Computed values

[r2SCAN+U] Ba3Cu3Sc3InO12 (I222): volume per atom = 13.7 A^3/atom